Calculated properties

formula & system & functional & remark & result \\
\hline
In2O3 (amorphous) & In atom (bonded to 6 O at 2.19 to 2.26 Å), defect-free quenched configuration #3 & DFT-r2SCAN & such values missed their lab check, which had only other elements; a learned potential made the glass & C_Q(¹¹⁵In) -86 MHz; EFG asymmetry parameter η 0.63 \\
amorphous InGaZnO4 & In atom (bonded to 5 O at 2.10 to 2.27 Å), defect-free, quenched sample 3 & LAK on r²SCAN geometries & such values missed their lab check, which had only other elements; a learned potential made the glass & C_Q(¹¹⁵In) 91 MHz \\